| compound | space group | case | observed | theory | free path beyond which half of the heat is carried at 300 K by the Boltzmann equation in a learned potential [nm] | lattice thermal conductivity along a at 300 K by the Boltzmann equation in a learned potential [W/(m K)] | lattice thermal conductivity along b at 300 K by the Boltzmann equation in a learned potential [W/(m K)] | lattice thermal conductivity along c at 300 K by the Boltzmann equation in a learned potential [W/(m K)] |
|---|---|---|---|---|---|---|---|---|
| tin(II) telluride | #160 | temperature: 300 | SnTe (Fm-3m): thermal conductivity 9.1 W/(m K) (300 K) | Boltzmann equation in PET-MAD, on a structure that the potential relaxed and DFT didn't | 4.4 | 2.09 | 2.09 | 1.94 |